- Tl3TaO4 [Imm2]: r2SCAN meta-GGA heat of formation -1.77 eV/atom
- (1 1 1) monoclinic CuNdO3 surface [No. 12]: r2SCAN meta-GGA (remark: 4f levels left out) E_vac − E_VBM 5.98 eV
- cubic ZnBa3O4 [No. 220]: r2SCAN meta-GGA weighted surface energy of the Wulff shape 0.37 J/m², equilibrium crystal shape (ECS) flatness 1, particle elongation (Gibbs–Wulff construction) 1, formation energy at a particle size of 5 nm -2.343 eV/atom
- tetragonal YCsTe4 [No. 125], pair: Cs Y: a learned potential lowest two-atom swap energy from a machine-learned potential (MLIP-relaxed cells, no DFT relaxation) 4.54 eV, MLIP energy of the most stable alternative ordering relative to the crystal (smallest cells, or any cell if clearly below the crystal, relaxed with the MLIP but not DFT) 47 meV per atom
- K4Ti3Cl10 [P21/c]: r2SCAN+U atomic volume 27.4 A^3/atom
- tetragonal MnAg2Na4Cl8 [No. 139], gap: HSE06, wavelength: 589, thickness: 500: r2SCAN+rVV10 with independent particles and HSE06's gap, at 589 nm index of refraction at λ = 589 nm (if hν is below the direct bandgap) 1.79, refractive-index anisotropy Δn at 589 nm (when below the direct energy gap) 0.005
- rhombohedral Nb4Cu3O11 [No. 167]: r2SCAN meta-GGA (remark: the magnetic order is undecided) max. atomic moment 0.20 Bohr magnetons, magnetic polarization J 0.05 T, absolute spin polarisation at the Fermi level 51 %, lowest energy among non-FM spin configurations, referenced to FM 3 meV per magnetic atom
- monoclinic MoAlGa6In8F32 [No. 10]: r2SCANh calculated energy gap 3.08 eV
- Pa2GeO6 [P-1]: r2SCAN+rVV10 heat of formation -3.25 eV/atom
- tetragonal AlGaRe [No. 107]: r2SCAN meta-GGA total magnetic moment per atom 0.26 μ_B/atom
- (1 0 0) orthorhombic MoO2Cl2 surface [No. 42]: r2SCAN+rVV10 IE (semilocal DFT) 8.23 eV, electron affinity χ from a semilocal functional 5.75 eV
- hexagonal NbKO2 [No. 194]: r2SCAN+rVV10 shear modulus G 101 GPa, modulus of elasticity 250 GPa
- (1 0 0) monoclinic La2BC surface [No. 12]: r2SCAN meta-GGA surface formation energy 0.48 J/m²
- (0001) rhombohedral Pt2Ta8C7 surface [No. 166]: r2SCAN meta-GGA surface formation energy 1.27 J/m²
- Cs2HgSiTe4 [P-1]: HSE06 hybrid DFT calculated minimum direct energy gap 2.09 eV
- trigonal Mo4Ti3Na3Si4N16 [No. 156]: r2SCAN meta-GGA mass density 4.88 g cm⁻³, cohesive energy per atom 5.59 eV/atom, electronic density of states at the Fermi level N(EF) 0.07 per eV per atom